Calculations on NbTi2Zr3N6 (P3m1) with PET-MAD-S 1.6 (machine-learned potential) yield an elastic constant C44 of 174.2 GPa and a ν (Hill average) of 0.263.
With r²SCAN, we obtain for HgMgSi2P4 (I-4) an elastic constant C44 of 56.02 GPa, a ν (Hill average) of 0.284, a longitudinal acoustic velocity (polycrystalline average) of 5.856 km s⁻¹, a speed of sound (shear waves, polycrystal) of 3.215 km s⁻¹ and a Debye temperature ΘD from the average sound velocity of 386.9 K.